Ca2V3O8 (C2/m) | Boltzmann equation in r2SCAN+U | relative contribution of phonon coherences to the lattice thermal conductivity at room temperature (BTE, r2SCAN+U): 10.00 % | r2SCAN+U average phonon linewidth-to-frequency ratio at room temperature: 3.5 %
ordered Hf0.125Zr0.875 (Immm), (031)-oriented surface | r²SCAN | E_surf: 1.98 J/m^2